With r2SCAN, we obtain for LiZn₂ScO₄ [I4̄2m] a mass density of 4.295 g/cm^3, a mean nearest-neighbour distance of 1.976 Å, a cell parameter a of 4.548 Å, a unit-cell parameter c of 9.222 Å and a Sc-site bond length averaged over the 4 nearest neighbours of 1.984 Å.